Computed values

Formula & System & Functional & Remark & Result \\
\hline
isolated neutral Al–Ta atom pair & lowest state identified, atoms colliding head-on, vs. initial relative kinetic energy & scalar-relativistic PBE0 & not checked against measurements; lacks spin-orbit coupling, which matters here & distance of closest approach (at 1 eV) 1.945 Å; distance of closest approach (at 3 eV) 1.814 Å; distance of closest approach (at 10 eV) 1.571 Å; distance of closest approach (at 30 eV) 1.311 Å; distance of closest approach (at 100 eV) 1.031 Å \\
isolated neutral Sc–Ga atom pair & lowest state identified, atoms colliding head-on, vs. initial relative kinetic energy & scalar-relativistic CCSD(T) & not checked against measurements & distance of closest approach (at 1 eV) 2.069 Å; distance of closest approach (at 3 eV) 1.869 Å; distance of closest approach (at 10 eV) 1.564 Å; distance of closest approach (at 30 eV) 1.284 Å; distance of closest approach (at 100 eV) 0.996 Å; distance of closest approach (at 300 eV) 0.740 Å \\
isolated neutral H–V atom pair & lowest state identified, atoms colliding head-on, vs. initial relative kinetic energy & scalar-relativistic LDA & not checked against measurements & distance of closest approach (at 1 eV) 1.086 Å; distance of closest approach (at 3 eV) 1.004 Å; distance of closest approach (at 10 eV) 0.836 Å; distance of closest approach (at 30 eV) 0.637 Å; distance of closest approach (at 100 eV) 0.4347 Å; distance of closest approach (at 300 eV) 0.2799 Å \\
an isolated pair of neutral Ga and Tl atoms & lowest electronic state found, head-on collision, by centre-of-mass energy & scalar-relativistic PBE0 & not checked against measurements; lacks spin-orbit coupling, which matters here & distance of closest approach (at 1 eV) 2.034 Å; distance of closest approach (at 3 eV) 1.896 Å; distance of closest approach (at 10 eV) 1.672 Å; distance of closest approach (at 30 eV) 1.431 Å; distance of closest approach (at 100 eV) 1.162 Å \\
isolated neutral Fe–As atom pair & lowest state identified, atoms colliding head-on, vs. initial relative kinetic energy & scalar-relativistic LDA & not checked against measurements & distance of closest approach (at 1000 eV) 0.548 Å; distance of closest approach (at 3000 eV) 0.3862 Å \\
an isolated pair of neutral Sr and Ba atoms & lowest electronic state found, head-on collision, by centre-of-mass energy & scalar-relativistic PBE0 & not checked against measurements & distance of closest approach (at 1 eV) 2.866 Å; distance of closest approach (at 3 eV) 2.404 Å; distance of closest approach (at 10 eV) 1.999 Å; distance of closest approach (at 30 eV) 1.652 Å; distance of closest approach (at 100 eV) 1.287 Å; distance of closest approach (at 300 eV) 0.977 Å \\
isolated neutral As–Rh atom pair & lowest state identified, atoms colliding head-on, vs. initial relative kinetic energy & scalar-relativistic ωB97M-V & not checked against measurements & distance of closest approach (at 1 eV) 1.730 Å; distance of closest approach (at 3 eV) 1.663 Å; distance of closest approach (at 10 eV) 1.525 Å; distance of closest approach (at 30 eV) 1.342 Å; distance of closest approach (at 100 eV) 1.105 Å; distance of closest approach (at 300 eV) 0.872 Å \\
isolated neutral Sb–Re atom pair & lowest state identified, atoms colliding head-on, vs. initial relative kinetic energy & scalar-relativistic ωB97M-V & not checked against measurements & distance of closest approach (at 300 eV) 0.998 Å; distance of closest approach (at 1000 eV) 0.748 Å; distance of closest approach (at 3000 eV) 0.552 Å \\
isolated neutral Ca–Zr atom pair & lowest state identified, atoms colliding head-on, vs. initial relative kinetic energy & scalar-relativistic CCSD(T) & not checked against measurements & distance of closest approach (at 3 eV) 1.979 Å; distance of closest approach (at 10 eV) 1.664 Å; distance of closest approach (at 30 eV) 1.377 Å; distance of closest approach (at 100 eV) 1.070 Å; distance of closest approach (at 300 eV) 0.816 Å; distance of closest approach (at 1000 eV) 0.564 Å \\
isolated neutral He–V atom pair & lowest state identified, atoms colliding head-on, vs. initial relative kinetic energy & scalar-relativistic Hartree-Fock & not checked against measurements & distance of closest approach (at 1 eV) 1.755 Å; distance of closest approach (at 3 eV) 1.378 Å; distance of closest approach (at 10 eV) 1.082 Å; distance of closest approach (at 30 eV) 0.820 Å; distance of closest approach (at 100 eV) 0.548 Å; distance of closest approach (at 300 eV) 0.3676 Å \\
isolated neutral Ca–Ru atom pair & lowest state identified, atoms colliding head-on, vs. initial relative kinetic energy & scalar-relativistic LDA & not checked against measurements & distance of closest approach (at 1 eV) 1.584 Å; distance of closest approach (at 3 eV) 1.527 Å; distance of closest approach (at 10 eV) 1.407 Å; distance of closest approach (at 30 eV) 1.237 Å; distance of closest approach (at 100 eV) 1.007 Å; distance of closest approach (at 300 eV) 0.799 Å \\
isolated neutral Cu–Xe atom pair & lowest state identified, atoms colliding head-on, vs. initial relative kinetic energy & scalar-relativistic PBE0 & not checked against measurements & distance of closest approach (at 1000 eV) 0.640 Å; distance of closest approach (at 3000 eV) 0.4579 Å \\
isolated neutral Ag–Cd atom pair & lowest state identified, atoms colliding head-on, vs. initial relative kinetic energy & scalar-relativistic CCSD(T) & not checked against measurements; less sure, as one determinant describes the pair poorly & distance of closest approach (at 100 eV) 1.226 Å \\
isolated neutral C–Cu atom pair & lowest state identified, atoms colliding head-on, vs. initial relative kinetic energy & scalar-relativistic PBE0 & not checked against measurements & distance of closest approach (at 1 eV) 1.337 Å; distance of closest approach (at 3 eV) 1.263 Å; distance of closest approach (at 10 eV) 1.114 Å; distance of closest approach (at 30 eV) 0.923 Å; distance of closest approach (at 100 eV) 0.703 Å; distance of closest approach (at 300 eV) 0.528 Å \\
isolated neutral S–W atom pair & lowest state identified, atoms colliding head-on, vs. initial relative kinetic energy & scalar-relativistic ωB97M-V & not checked against measurements; lacks spin-orbit coupling, which matters here & distance of closest approach (at 1 eV) 1.638 Å; distance of closest approach (at 3 eV) 1.590 Å; distance of closest approach (at 10 eV) 1.475 Å; distance of closest approach (at 30 eV) 1.300 Å; distance of closest approach (at 100 eV) 1.048 Å; distance of closest approach (at 300 eV) 0.816 Å \\
an isolated pair of neutral C and Cd atoms & lowest electronic state found, head-on collision, by centre-of-mass energy & scalar-relativistic r2SCAN & not checked against measurements & distance of closest approach (at 1000 eV) 0.4174 Å; distance of closest approach (at 3000 eV) 0.2676 Å \\